First-principles data

When the (11-23) surface of KCuTe [P63/mmc] is calculated with r2SCAN, the E$_{surf}$ is 0.37 J/m².